PbCd16Be7O24 [Pm], start: r²SCAN / GW (G0W0 from r2SCAN) / computed Eg: 0.96 eV
HfMoN2 [Pnma] / HSE06 / computed Eg: 0.00 eV